DFT results

Compound; Space group; Method; Remark; Linear birefringence (e-ray index minus o-ray index)
CsVN2; Fd-3m; r2SCAN meta-GGA; -; 0.000
rhombohedral ZnGaPS; R3m; r2SCAN meta-GGA; -; -0.057
cubic Ca4Po3Te; Pm-3m; DFT (PBEsol); -; 0.000
Li3SbS4; I-42m; r2SCAN meta-GGA; doubtful: two programs disagree under PBEsol; 0.067
LuScO2S; P4mm; r2SCAN meta-GGA; -; -0.025
rhombohedral CaAl2TiO6; R-3; DFT (PBEsol); -; -0.238
γ-copper iodide; -; DFT (PBEsol); -; 0.000
trigonal CaSnSeO6; P312; r2SCAN meta-GGA; doubtful: two programs disagree under PBEsol; -0.182
trigonal RbNaTeI6; P312; DFT (PBEsol); doubtful: two programs disagree under PBEsol; -0.144
cubic BaSrAlNbO6; F-43m; DFT (PBEsol); -; 0.000
cubic perovskite CsYbCl3; Pm-3m; DFT (PBEsol); -; 0.000
tetragonal LaTi2TaO8; I-4m2; DFT (PBEsol); -; 0.209
cesium silver indium chloride double perovskite; -; DFT (PBEsol); -; 0.000
tetragonal ordered AgBr0.2I0.8; I4/mmm; r2SCAN meta-GGA; doubtful: two programs disagree under PBEsol; 0.002
LaAlWO6; P312; r2SCAN meta-GGA; doubtful: two programs disagree under PBEsol; -0.039
B4AsP3; P-43m; DFT (PBEsol); -; 0.000